BaAlGeH in P3m1, +1% biaxial strain in the (0001) plane / DFT (PBE) / CBM effective mass 0.25 m0
ZnCdTe2 in P-4m2, #115 / DFT (PBE) / CBM effective mass 0.08 m0
Zn2STe in R3m, #160, under uniaxial strain of -1.5% in the [0001] direction / PBEsol on HSE06 bands+SOC / spherically averaged electron mobility μn (300 K) 477.5 cm² V⁻¹ s⁻¹ / electron mobility μe in the loading direction at T = 300 K 493.1 cm² V⁻¹ s⁻¹ / μn (⊥ stress, avg., 300 K) 469.6 cm² V⁻¹ s⁻¹ / Tr(μh)/3 at T = 300 K 191.7 cm² V⁻¹ s⁻¹ / hole mobility parallel to the applied stress at 300 K 44.14 cm² V⁻¹ s⁻¹ / mean transverse hole mobility μh (⊥ loading axis, T = 300 K) 265.5 cm² V⁻¹ s⁻¹
IrSe2 in P42/mnm / SCAN / near-Fermi-level density of states (DOS, window half-width ≈ 0.2 eV) 1.074 states/eV per atom